First-principles data

clean CoSi$_{2}$(111) terminated by a Si-Co-Si trilayer, reaction [C4H9S]* + Hf(NMe2)4 → NMe2* + [C4H9S]Hf(NMe2)3 (Hf(NMe2)4 = tetrakis(dimethylamido)hafnium) at a full inhibitor layer of butanethiol (bound by BuSH → C4H9S* + H*; 3.6 per nm²), surface cell area 1.10 nm² by r²SCAN+rVV10 (remark: not checked against measurements; a higher saddle may lie on the way; from a constrained structure, not a true saddle; the true top may be higher) -> energy of the transition state with respect to the separated reactants 2.65 eV, reaction barrier from the adsorbed state 3.50 eV